{"compound": "RhHf2N2", "space_group": "I4/mmm", "method": "PBEsol+SOC", "electron-phonon resistivity at 300 K [μΩ cm]": 15}
{"compound": "orthorhombic Np", "method": "PBEsol+SOC", "electron-phonon resistivity at 300 K [μΩ cm]": 98, "measured": "resistivity = 122 μΩ cm (α-Np, 293 K)"}